Calculated properties

MgBe5S2Te4 [P3m1]; r²SCAN; effective mass of electrons 0.40 m₀
ordered AlAs0.5Sb0.5 [R3m]; r²SCAN+D3(BJ); effective mass of electrons 0.13 m₀
Na2TlBiIBr5 [P1]; r²SCAN+D4 (remark: doubtful); effective mass of electrons 0.95 m₀
Be2CuGaTe4 [I-42m]; DFT-LDA; effective mass of electrons 0.32 m₀
Ga4Al3P3Sb4 [R3m]; HISS; effective mass of electrons 0.12 m₀
ScTaO4 [I41md]; GGA-PBEsol; effective mass of electrons 0.88 m₀
CsTlTe [P3m1]; r²SCAN; effective mass of electrons 0.86 m₀
BAl2P2Sb [P3m1]; WC; effective mass of electrons 0.35 m₀
In5GaSe6 [Cm]; HSE06+D3(BJ); effective mass of electrons 0.18 m₀
MgHfIrGa [F-43m]; TM; effective mass of electrons 1.45 m₀
GaB2NP2 [P3m1]; GGA-PBEsol; effective mass of electrons 0.24 m₀
CsBrF2 [P63/mmc]; BEEF-vdW; effective mass of electrons 1.25 m₀
LiIrO2 [P-3m1]; GGA-PBEsol; effective mass of electrons 0.76 m₀
Ag2SiSe3 [C2/c]; r²SCAN; effective mass of electrons 0.11 m₀
SrBi2Sc2O7 [R32]; GGA-PBEsol; effective mass of electrons 1.62 m₀
ordered Cd0.25Zn0.75O [Amm2]; r²SCAN; effective mass of electrons 0.16 m₀
PtHgS2 [P3m1]; r²SCAN; effective mass of electrons 0.35 m₀
ordered Zn2Si0.5Ge0.5O4 [F-43m]; WC; effective mass of electrons 0.27 m₀
ordered Cd2Si0.5Ge0.5O4 [F-43m]; r²SCAN; effective mass of electrons 0.25 m₀
InGa5AlP7 [R3m]; r²SCAN (remark: doubtful); effective mass of electrons 0.35 m₀
Ga4GeSb2Se [I-42m]; HSE; effective mass of electrons 0.04 m₀
Al4Se3SCl4 [P3m1]; DFT-LDA; effective mass of electrons 0.28 m₀
MgGa2SnAs4 [I-42m]; EV93; effective mass of electrons 0.07 m₀
K2PbSnAs2 [P3m1]; GGA-PBEsol; effective mass of electrons 0.19 m₀